Calculated properties

Ti4VOs2Cu intermetallic (P4/mmm), nonmagnetic calculation | r²SCAN | density: 9.79 g/cm³ | cohesive energy: 5.87 eV/atom | states at Fermi level: 0.877 per eV per atom
CsAuBi intermetallic (Imma) | r2SCAN+rVV10 | net magnetic moment: 0.00 μB per atom
Mn2RhPt intermetallic (I4/mmm) | r²SCAN | volume: 14.2 Å³ per atom
Gd2Pd5Ag intermetallic (P4/mmm) | r²SCAN | density: 11.19 g/cm³ | energy above competing phases: -33 meV/atom | cohesive energy: 4.71 eV/atom | states at Fermi level: 0.16 per eV per atom
Fe4HfN5 (I-4) | r²SCAN | volume: 11.7 Å³ per atom
hexagonal BiPO4 (P3_121) | PBE | formation energy: -1.92 eV per atom [experiment: BiPO4 (monoclinic, P21/c): formation enthalpy = -1173 kJ/mol, or -2.026 eV/atom]
Sm3Pd3Bi4 intermetallic (I-43d) | r²SCAN | density: 10.56 g/cm³ | energy above competing phases: 98 meV/atom | states at Fermi level: 0.66 per eV per atom
LaCrSbO6 (C2/c) | r2SCAN+U | largest atomic moment: 1.69 μB | magnetisation: 0.00 T | lead of parallel spins over the best other order: -1 meV per magnetic atom